First-principles data

| Crystal | Space group | Functional | Remark | Result | expt. |
|---|---|---|---|---|---|
| Mg2CdHg2Te5 | R3m, rhombohedral | GGA-PBEsol | - | C33 60.96 GPa; C44 10.76 GPa; Poisson's ratio (Hill) 0.353; longitudinal wave velocity of the polycrystalline aggregate 3.091 km s⁻¹; isotropic aggregate VS 1.472 km s⁻¹; θD^el 152.2 K | - |
| ZrRuIrSi2 | I-4m2 | GGA-PBEsol | - | C33 371.6 GPa; C44 82.26 GPa; directionally averaged bare plasma frequency 4.770 eV; intraband plasma frequency ωp (E ∥ ab) 4.197 eV; unscreened plasma frequency along c 5.747 eV; (ρλ)_avg over directions 13.61 10⁻¹⁶ Ω m² | - |
| In3GaNAs3 | P3m1, trigonal | GGA-PBEsol | - | C33 135.7 GPa; C44 24.50 GPa; Poisson's ratio (Hill) 0.319; estimated Vickers hardness (empirical correlation) 4.164 GPa; longitudinal wave velocity of the polycrystalline aggregate 4.226 km s⁻¹; isotropic aggregate VS 2.179 km s⁻¹ | - |
| ordered Sn0.5Ge0.5S2 | P-42c, tetragonal | GGA-PBEsol | - | C33 39.36 GPa; C44 21.38 GPa; Poisson's ratio (Hill) 0.311; longitudinal wave velocity of the polycrystalline aggregate 3.305 km s⁻¹; isotropic aggregate VS 1.731 km s⁻¹; θD^el 197.8 K | - |
| Ni2Ag2Zn | I4/mmm, tetragonal | HSE | - | C33 147.8 GPa; C44 70.17 GPa; Poisson's ratio (Hill) 0.327; longitudinal wave velocity of the polycrystalline aggregate 4.413 km s⁻¹; isotropic aggregate VS 2.239 km s⁻¹; θD^el 311.2 K | - |
| ScTaAg | P4/nmm, tetragonal | GGA-PBEsol | - | C33 166.2 GPa; C44 57.23 GPa; directionally averaged bare plasma frequency 3.715 eV; intraband plasma frequency ωp (E ∥ ab) 3.864 eV; unscreened plasma frequency along c 3.398 eV; (ρλ)_avg over directions 15.04 10⁻¹⁶ Ω m² | - |
| ScAgTe2 | P-3m1, trigonal | r²SCAN | - | C33 85.00 GPa; C44 16.86 GPa; Poisson's ratio (Hill) 0.338; longitudinal wave velocity of the polycrystalline aggregate 3.617 km s⁻¹; isotropic aggregate VS 1.789 km s⁻¹; θD^el 200.5 K | - |
| RbInO2 | R-3m | GGA-PBEsol | - | C33 169.7 GPa; C44 39.19 GPa; Poisson's ratio (Hill) 0.282; longitudinal wave velocity of the polycrystalline aggregate 5.045 km s⁻¹; isotropic aggregate VS 2.780 km s⁻¹; θD^el 370.7 K | - |
| Ti2V2W3 | R-3m, rhombohedral | GGA-PBEsol | - | C33 305.0 GPa; C44 72.96 GPa; Poisson's ratio (Hill) 0.359; longitudinal wave velocity of the polycrystalline aggregate 5.108 km s⁻¹; isotropic aggregate VS 2.395 km s⁻¹; θD^el 326.2 K | - |
| CaPbSO6 | P312, trigonal | GGA-PBEsol | - | C33 119.0 GPa; C44 36.86 GPa; Poisson's ratio (Hill) 0.309; longitudinal wave velocity of the polycrystalline aggregate 5.449 km s⁻¹; isotropic aggregate VS 2.862 km s⁻¹; θD^el 412.1 K | - |
| GePb2C2Sn | P3m1, trigonal | GGA-PBEsol | - | C33 84.48 GPa; C44 3.21 GPa; Poisson's ratio (Hill) 0.402 | - |
| Hf3W2 | R-3m | HSE | - | C33 315.5 GPa; C44 72.62 GPa; Poisson's ratio (Hill) 0.272; longitudinal wave velocity of the polycrystalline aggregate 4.242 km s⁻¹; isotropic aggregate VS 2.376 km s⁻¹; θD^el 292.3 K | - |
| Ta2Cu | I4/mcm, tetragonal | GGA-PBEsol | - | C33 332.6 GPa; C44 102.2 GPa; directionally averaged bare plasma frequency 3.505 eV; intraband plasma frequency ωp (E ∥ ab) 3.453 eV; unscreened plasma frequency along c 3.606 eV; (ρλ)_avg over directions 13.98 10⁻¹⁶ Ω m² | - |
| TaZrB4 | P6/mmm, hexagonal | GGA-PBEsol | - | C33 474.2 GPa; C44 259.4 GPa; Poisson's ratio (Hill) 0.178; longitudinal wave velocity of the polycrystalline aggregate 8.050 km s⁻¹; isotropic aggregate VS 5.040 km s⁻¹; θD^el 779.7 K | - |
| Ni3Pb | P63/mmc, hexagonal | GGA-PBEsol | - | C33 289.5 GPa; C44 51.64 GPa; Poisson's ratio (Hill) 0.338; longitudinal wave velocity of the polycrystalline aggregate 4.502 km s⁻¹; isotropic aggregate VS 2.229 km s⁻¹; θD^el 315.4 K | - |
| AgAu5TaNbS8 | P-4m2, tetragonal | GGA-PBEsol | - | C33 76.79 GPa; C44 13.41 GPa; maximum zone-centre phonon frequency ω_max of the modelled cell 382.0 cm^-1; formation energy referenced to the P-4m2 phases of Ag6TaNbS8 and Au6TaNbS8 1.248 meV atom⁻¹; Poisson's ratio (Hill) 0.285; longitudinal wave velocity of the polycrystalline aggregate 3.152 km s⁻¹ | - |
| Zr3NiCu2Al3 | P-62m, hexagonal | HSE | - | C33 187.7 GPa; C44 111.0 GPa; Poisson's ratio (Hill) 0.258; longitudinal wave velocity of the polycrystalline aggregate 6.216 km s⁻¹; isotropic aggregate VS 3.549 km s⁻¹; θD^el 463.0 K | - |
| Na2PbSnCl6 | R3, rhombohedral | B3LYP+SOC | - | C33 12.36 GPa; C44 5.00 GPa; Poisson's ratio (Hill) 0.248; longitudinal wave velocity of the polycrystalline aggregate 2.192 km s⁻¹; isotropic aggregate VS 1.269 km s⁻¹; θD^el 132.8 K | - |
| WTiMoS6 | P3m1 | GFN1-xTB (tight binding) | doubtful: it relaxed to a cell whose proportions differ from the given one's by over 8% | C33 77.19 GPa; C44 7.10 GPa; Poisson's ratio (Hill) 0.306 | - |
| Ti3W3Ge2Si | P-62m, hexagonal | HSE | - | C33 307.6 GPa; C44 96.73 GPa; maximum zone-centre phonon frequency ω_max of the modelled cell 478.6 cm^-1; Poisson's ratio (Hill) 0.299; longitudinal wave velocity of the polycrystalline aggregate 5.620 km s⁻¹; isotropic aggregate VS 3.010 km s⁻¹ | - |
| Sr2RhZn | R3m | GGA-PBEsol | - | C33 26.75 GPa; C44 5.13 GPa; directionally averaged bare plasma frequency 3.842 eV; intraband plasma frequency ωp (E ∥ ab) 3.912 eV; unscreened plasma frequency along c 3.700 eV; (ρλ)_avg over directions 16.51 10⁻¹⁶ Ω m² | - |
| P2Te2S | R-3m | vdW-DF2 | - | C33 28.44 GPa; C44 7.14 GPa; Poisson's ratio (Hill) 0.255; longitudinal wave velocity of the polycrystalline aggregate 3.421 km s⁻¹; isotropic aggregate VS 1.963 km s⁻¹; θD^el 215.5 K | - |
| LaY3Ag2 | P4/mmm, tetragonal | GGA-PBEsol | - | C33 68.51 GPa; C44 36.05 GPa; directionally averaged bare plasma frequency 3.626 eV; intraband plasma frequency ωp (E ∥ ab) 3.894 eV; (ρλ)_avg over directions 14.07 10⁻¹⁶ Ω m²; ρλ figure of merit for basal-plane transport 11.90 10⁻¹⁶ Ω m² | - |
| CaRhSi | P4/nmm, tetragonal | r²SCAN | - | C33 78.39 GPa; C44 46.97 GPa; Poisson's ratio (Hill) 0.221; longitudinal wave velocity of the polycrystalline aggregate 5.504 km s⁻¹; isotropic aggregate VS 3.293 km s⁻¹; θD^el 402.9 K | - |
| lanthanum phosphate | I41/a, tetragonal | GGA-PBEsol | - | C33 204.3 GPa; C44 53.20 GPa; Poisson's ratio (Hill) 0.366; longitudinal wave velocity of the polycrystalline aggregate 6.240 km s⁻¹; isotropic aggregate VS 2.872 km s⁻¹; θD^el 418.7 K | LaPO4 (monazite, P21/c): Poisson's ratio 0.28 |
| CsLi2As | R-3m | vdW-DF2 | - | C33 36.10 GPa; C44 3.80 GPa; Poisson's ratio (Hill) 0.242 | - |
| Rb2NaP | P63/mmc | GGA-PBEsol | - | C33 19.83 GPa; C44 10.40 GPa; Poisson's ratio (Hill) 0.248; longitudinal wave velocity of the polycrystalline aggregate 3.198 km s⁻¹; isotropic aggregate VS 1.851 km s⁻¹; θD^el 190.8 K | - |
| TaSc2Ru3 | P4/mmm, tetragonal | HSE | - | C33 347.8 GPa; C44 82.63 GPa; Poisson's ratio (Hill) 0.272; longitudinal wave velocity of the polycrystalline aggregate 5.773 km s⁻¹; isotropic aggregate VS 3.230 km s⁻¹; θD^el 424.6 K | - |
| Ba2CuO2F | R-3m | vdW-DF-cx | - | C33 43.15 GPa; C44 14.77 GPa; Poisson's ratio (Hill) 0.373; longitudinal wave velocity of the polycrystalline aggregate 3.567 km s⁻¹; isotropic aggregate VS 1.605 km s⁻¹; θD^el 193.8 K | - |
| LaLuZrGa2 | I-4m2, tetragonal | GGA-PBEsol | - | C33 129.5 GPa; C44 40.68 GPa; Poisson's ratio (Hill) 0.293; longitudinal wave velocity of the polycrystalline aggregate 3.965 km s⁻¹; isotropic aggregate VS 2.144 km s⁻¹; θD^el 247.2 K | - |
| Ba2Al4Si3Ge | P-4m2, tetragonal | HSE | - | C33 123.8 GPa; C44 46.91 GPa; Poisson's ratio (Hill) 0.272; longitudinal wave velocity of the polycrystalline aggregate 5.130 km s⁻¹; isotropic aggregate VS 2.872 km s⁻¹; θD^el 339.3 K | - |
| HfMo2SiC4 | P3m1, trigonal | GGA-PBEsol | - | C33 260.8 GPa; C44 46.39 GPa; Poisson's ratio (Hill) 0.384; longitudinal wave velocity of the polycrystalline aggregate 6.113 km s⁻¹; isotropic aggregate VS 2.655 km s⁻¹; θD^el 382.5 K | - |